First-principles data

C8H10N6O5 (P2_1, No. 4) was studied in r2SCAN+rVV10, where its NN H–O separation equals 0.99 angstrom, its NN H–N separation equals 1.07 angstrom, its NN C–H separation equals 1.08 angstrom, its NN O–N separation equals 1.23 angstrom and its NN C–N separation equals 1.31 angstrom. CaO9Sr2Ti3 (P4/mmm, No. 123) was studied in r2SCAN, where its NN Ti–O separation equals 1.91 angstrom, its NN Ca–O separation equals 2.71 angstrom and its NN Sr–O separation equals 2.75 angstrom. FeKO4P (P2_1/c, No. 14) was studied in r2SCAN+U, where its NN P–O separation equals 1.51 angstrom, its NN Fe–O separation equals 1.96 angstrom and its NN K–O separation equals 2.66 angstrom. CaCuSe2TeY (Cmcm, No. 63) was studied in r2SCAN+rVV10, where its NN Cu–Se separation equals 2.44 angstrom, its NN Cu–Te separation equals 2.62 angstrom, its NN Y–Se separation equals 2.85 angstrom and its NN Ca–Se separation equals 3.01 angstrom. MoNbTi (I4mm, No. 107) was studied in r2SCAN, where its NN Nb–Mo separation equals 2.72 angstrom and its NN Ti–Mo separation equals 2.75 angstrom. La2PtGe3 (Pmm2) was studied in r2SCAN, where its NN Pt–Ge separation equals 2.46 angstrom, its nearest-neighbour spacing d(Ge–Ge) equals 2.51 angstrom, its NN La–Ge separation equals 3.21 angstrom and its NN La–Pt separation equals 3.21 angstrom. Within r2SCAN, Ge2LiO6Y (C2/c, No. 15) is found to have a NN Ge–O separation of 1.72 angstrom, a NN Li–O separation of 1.96 angstrom and a NN Y–O separation of 2.19 angstrom. Within r2SCAN, K2O7P2Zn (P4_2/mnm, No. 136) is found to have a NN P–O separation of 1.49 angstrom, a NN Zn–O separation of 1.96 angstrom and a NN K–O separation of 2.63 angstrom. Within r2SCAN, PdSn3Y (I4mm, No. 107) is found to have a NN Pd–Sn separation of 2.55 angstrom and a NN Y–Sn separation of 3.39 angstrom. Mg2Ag3Ga8 (C2/m) was studied in r2SCAN, where its nearest-neighbour spacing d(Ga–Ga) equals 2.51 angstrom, its NN Ag–Ga separation equals 2.64 angstrom and its NN Mg–Ga separation equals 2.74 angstrom. La2NiPt4Sb3 (P-4m2) was studied in r2SCAN, where its NN Ni–Pt separation equals 2.58 angstrom, its NN Pt–Sb separation equals 2.58 angstrom and its NN La–Sb separation equals 3.45 angstrom. AgAlCaZn (F-43m, No. 216) was studied in r2SCAN, where its NN Ag–Al separation equals 2.92 angstrom and its NN Ca–Zn separation equals 2.92 angstrom. Within r2SCAN, Ba2InRh4Sb3 (P-4m2, No. 115) is found to have a NN Rh–Sb separation of 2.67 angstrom, a NN Rh–In separation of 2.70 angstrom and a NN Ba–Rh separation of 3.54 angstrom. Within r2SCAN, GaGeRh4Sc2 (P4/mmm, No. 123) is found to have a NN Rh–Ga separation of 2.68 angstrom, a NN Rh–Ge separation of 2.68 angstrom and a NN Sc–Rh separation of 2.68 angstrom. Within r2SCAN+rVV10, BaSr2SnO (P4/mmm) is found to have a NN Sr–O separation of 2.60 angstrom, a NN Ba–O separation of 2.66 angstrom and a NN Ba–Sn separation of 3.67 angstrom. F7Mn6O5 (C2, No. 5) was studied in r2SCAN+U, where its NN Mn–O separation equals 1.85 angstrom and its NN Mn–F separation equals 1.98 angstrom. Ga2InIr3 (P4/mmm, No. 123) was studied in r2SCAN, where its NN Ir–Ga separation equals 2.58 angstrom and its NN Ir–In separation equals 2.86 angstrom. MgMnPd6 (I4mm, No. 107) was studied in r2SCAN, where its NN Mn–Pd separation equals 2.74 angstrom, its nearest-neighbour spacing d(Pd–Pd) equals 2.75 angstrom and its NN Mg–Pd separation equals 2.77 angstrom. Within r2SCAN, S2SnZr (P6_3/mmc, No. 194) is found to have a NN Zr–S separation of 2.58 angstrom and a NN Sn–S separation of 2.80 angstrom. Within r2SCAN, BaCu2Sn (R-3m) is found to have a NN Cu–Sn separation of 2.63 angstrom and a NN Ba–Cu separation of 3.18 angstrom. Within r2SCAN, H6K2Nb (P-62m, No. 189) is found to have a NN Nb–H separation of 1.86 angstrom and a NN K–H separation of 2.65 angstrom. Within r2SCAN, Ag7Mg (Fm-3m, No. 225) is found to have a nearest-neighbour spacing d(Ag–Ag) of 2.91 angstrom and a NN Mg–Ag separation of 2.91 angstrom. 6H-perovskite Ba3O9Os2Zn was studied in r2SCAN, where its NN Os–O separation equals 1.92 angstrom, its NN Zn–O separation equals 2.11 angstrom and its NN Ba–O separation equals 2.89 angstrom. Br8PbPuRb2 (P2/m, No. 10) was studied in r2SCAN+U, where its NN Pu–Br separation equals 2.74 angstrom, its NN Pb–Br separation equals 2.91 angstrom and its NN Rb–Br separation equals 3.30 angstrom. Within r2SCAN, Li2In(HPO4)(PO4) (P21) is found to have a NN H–O separation of 1.04 angstrom, a NN P–O separation of 1.52 angstrom, a NN Li–O separation of 1.93 angstrom and a NN In–O separation of 2.13 angstrom. N6Na3NbTa2 (C2/m, No. 12) was studied in r2SCAN, where its NN Ta–N separation equals 2.10 angstrom, its NN Nb–N separation equals 2.11 angstrom and its NN Na–N separation equals 2.49 angstrom. Within r2SCAN, AlAsNi4Pd (P4/mmm, No. 123) is found to have a NN Ni–As separation of 2.31 angstrom and a NN Pd–Al separation of 2.60 angstrom. Within r2SCAN+rVV10, BiCe2Rb3Se6 (C2/m, No. 12) is found to have a NN Bi–Se separation of 2.98 angstrom, a NN Ce–Se separation of 2.99 angstrom and a NN Rb–Se separation of 3.43 angstrom. Within r2SCAN+rVV10, C13H16FN5O2S2 (P-1, No. 2) is found to have a NN O–S separation of 1.44 angstrom and a NN N–S separation of 1.61 angstrom. Within r2SCAN+rVV10, FeMnRb2Se4 (Fddd, No. 70) is found to have a NN Fe–Se separation of 2.36 angstrom, a NN Mn–Se separation of 2.38 angstrom and a NN Rb–Se separation of 3.54 angstrom. AcKLi2Sb2 (P-3m1, No. 164) was studied in r2SCAN+rVV10, where its NN Li–Sb separation equals 2.80 angstrom, its NN Ac–Sb separation equals 3.43 angstrom and its NN K–Li separation equals 3.49 angstrom. Fe2P2Ra (I4/mmm, No. 139) was studied in r2SCAN, where its NN Fe–P separation equals 2.32 angstrom and its NN Ra–P separation equals 3.45 angstrom.